According to PBEsol, a (010) slab of orthorhombic rubidium mercury indium telluride (RbHg<sub>2</sub>InTe<sub>4</sub>) (space group I222) (8.8 Å thin film) has an ionization potential (IP) of 5.50 eV. At the r²SCAN+SOC level, rhombohedral Ca-La-Al compound Ca<sub>3</sub>LaAl<sub>8</sub> (space group R3m) shows a density of states N(E) averaged over approximately E<sub>F</sub> ± 0.4 eV of 0.485 states/eV per atom. At the HSE06 level, Sb incorporated on the Te sublattice (SbTe) (site 2 of 2) in orthorhombic Ba<sub>4</sub>SeTe<sub>3</sub> (space group Pmmm) (site fraction 1/12) shows a calculated maximum gap around the Fermi energy of 1.069 eV, a calculated occupied-unoccupied gap of 0.735 eV, a net spin magnetic moment per cell of 1 μ_B and a largest local spin magnetic moment μ<sub>spin</sub> of 0.600 μ_B. At the r2SCAN level, Ga4Al3N7 (space group R3m) shows a ΔE<sub>f</sub> of -1.09 eV/atom. At the PBEsol level, the orthorhombic Ta-Sn compound TaSn<sub>2</sub>(100) surface (space group Fddd) (5.6 Å thin film) shows an E<sub>surf</sub> of 1.20 J/m^2. According to HSEsol, a (100) slab of tetragonal strontium iridium silicide (SrIrSi) (space group P4/nmm) (8.2 Å thin film) (remark: doubtful: it includes the strain energy of another functional's geometry) has an E<sub>surf</sub> of 1.26 J/m^2. According to r2SCAN, tetragonal Zr-Ni-Au compound Zr<sub>2</sub>Ni<sub>2</sub>Au (space group P4/mbm) has a density of states N(E) averaged over approximately E<sub>F</sub> ± 0.4 eV of 0.650 states/eV per atom. At the r2SCAN level, orthorhombic scandium nickel silicide (Sc<sub>2</sub>Ni<sub>2</sub>Si) (space group Immm) shows a density of states N(E) averaged over approximately E<sub>F</sub> ± 0.4 eV of 0.694 states/eV per atom. At the PBEsol level, Mn2Fe5 (space group P-1) (remark: without LO-TO splitting) shows a highest-frequency Γ mode without LO–TO splitting of 338 cm^-1. At the r2SCAN level, the trigonal Ti-Pd-In compound Ti<sub>3</sub>Pd<sub>4</sub>In<sub>2</sub>(10-10) surface (space group P-3m1) (11.5 Å thin film) shows a workfunction of 4.20 eV. According to r²SCAN+rVV10, the tetragonal Ta-Nb-Ru compound Ta<sub>2</sub>Nb<sub>2</sub>Ru(110) surface (space group I4/mmm) (4.5 Å thin film) has a workfunction of 4.56 eV. At the PET-MAD-S 1.6 (machine-learned potential) level, a neutral Nb vacancy defect (VNb) in orthorhombic hafnium tantalum niobium carbide (HfTa<sub>2</sub>NbC<sub>4</sub>) (space group Pmm2) (32-atom simulation cell, with respect to the elemental phases) shows a formation energy of 5.08 eV. According to HSE06, a neutral N vacancy defect (VN) in cubic magnesium zirconium nitride (MgZr<sub>3</sub>N) (space group Pm-3m) (35-atom simulation cell, with respect to the elemental phases) (remark: doubtful: it includes the strain energy of another functional's geometry) has a formation energy of 4.54 eV. At the PBEsol+DMFT level, the (010) surface of Cr2Ag2SbS6 (space group C2/m) (16.1 Å film) shows a largest persistent d-electron local moment in the paramagnet of 3.226 μ_B and a highest instantaneous on-site magnetic moment of the d electrons of 3.467 μ_B. According to r2SCAN, a neutral Ti vacancy defect (VTi) (site 2 of 2) in orthorhombic tungsten titanium oxide (WTi<sub>3</sub>O<sub>8</sub>) (space group Immm) (36-atom simulation cell, with respect to the elemental phases) (remark: doubtful) has a formation energy of 4.25 eV. At the rVV10 level, monoclinic indium telluride (In<sub>2</sub>Te<sub>5</sub>) (space group C2/m) shows a Hill shear modulus of 11.75 GPa, a modulus of elasticity (Hill average) of 29.89 GPa and a ν<sub>VRH</sub> of 0.272. At the r²SCAN+D3(BJ) level, a sheet of monoclinic ScBiSb<sub>2</sub>Se<sub>6</sub> (space group Cm) (layer count 1) shows a calculated bandgap energy of 1.13 eV. At the r²SCAN+SOC level, a (001) slab of cubic barium copper silicide (BaCuSi) (space group P2<sub>1</sub>3) (9.8 Å thin film) shows a workfunction of 2.85 eV. According to BEEF-vdW, Lu incorporated on the Sc sublattice (LuSc) (next to 6 Ag, 2 Bi and 6 Sc) in monoclinic Sc-Ag-Bi compound Sc<sub>6</sub>Ag<sub>5</sub>Bi (space group C2/m) (site fraction 1/12) (remark: doubtful: it includes the strain energy of another functional's geometry) has a substitution energy of 0.04 eV. According to DD-r²SCANH, neutral antisite Be on the Zn sublattice (BeZn) in tetragonal magnesium beryllium zinc oxide (MgBeZn<sub>2</sub>O<sub>4</sub>) (space group I-42m) (40-atom host supercell) has a calculated maximum gap around the Fermi energy of 5.257 eV and a calculated occupied-unoccupied gap of 5.257 eV. At the PET-MAD-S 1.6 (machine-learned potential) level, Zr incorporated on the Ti sublattice (ZrTi) in B11 TiAg (space group P4/nmm) (site fraction 1/16) shows a substitution energy of 0.18 eV. At the r2SCAN level, Sb incorporated on the Se sublattice (SbSe) in monoclinic Ag<sub>2</sub>InGaSe<sub>2</sub>Te<sub>2</sub> (space group C2) (site fraction 1/8) shows an a of 8.896 angstrom, a lattice constant b of 11.97 angstrom, a lattice parameter c of 6.215 angstrom, a mean distance between the dopant and its 4 nearest neighbours of 2.723 angstrom and a lattice volume change on a per-atom basis of 1.065 %. At the HSE06 level, the monoclinic Bi<sub>3</sub>TeSe<sub>3</sub>(010) surface (space group P2<sub>1</sub>/m) (4.0 Å thin film) shows a density of states N(E) averaged over approximately E<sub>F</sub> ± 0.2 eV of 0.169 states/eV per atom. At the r2SCAN level, Si incorporated on the Sn sublattice (SiSn) in stannite Cu<sub>2</sub>ZnSnS<sub>4</sub> (site fraction 1/4) shows an a of 5.359 angstrom, a lattice parameter c of 10.77 angstrom, a mean distance between the dopant and its 4 nearest neighbours of 2.174 angstrom and a lattice volume change on a per-atom basis of -2.462 %.